First-principles data

Ag2CoAlF7 (Imma) by PBEsol (remark: doubtful) → calculated widest band gap in the vicinity of the Fermi level 0.449 eV
KMgH9C2O10 (P-1), neutral H vacancy (site 4 of 5), 46-atom cell by r²SCAN+D3(BJ)-ATM → calculated widest band gap in the vicinity of the Fermi level 4.785 eV, calculated energy gap between occupied and unoccupied states 0.608 eV
Cd3Zn2Se3Te2 (P1), Bi_Se center (next to 4 Cd), on 1 of 9 sublattice sites by HSE06 → calculated widest band gap in the vicinity of the Fermi level 0.895 eV, calculated energy gap between occupied and unoccupied states 0.000 eV
Ga3BN3P (P3m1), B_P^{×} center, simulation box of 32 atoms by HSE06 → calculated widest band gap in the vicinity of the Fermi level 0.211 eV, calculated energy gap between occupied and unoccupied states 0.000 eV